DFT results

- Ga interstitial near the interface of noncrystalline SiO2 on noncrystalline InGaZnO4 (model 2), 0.5 Å into the amorphous InGaZnO4 from interface 2, bonded to 5 O at charge +3, bonded to 1 In + 3 O at charge +1: DFT-HSE06 (remark: one site in one model; one charge is only metastable; the glass itself may hold the carrier; includes a wider rearrangement of the stack; the defect moves or rebonds away from this site; not converged with the cell's size; its depth differs with its charge; this method missed its lab check) E(+3/+1) − EV, with EV of amorphous InGaZnO4 2.84 eV, (+3/+1) charge transition level below the CBM of amorphous InGaZnO4 -0.22 eV, E(+3/+1) − EV, with EV of amorphous SiO2 3.57 eV, (+3/+1) charge transition level below the CBM of amorphous SiO2 3.90 eV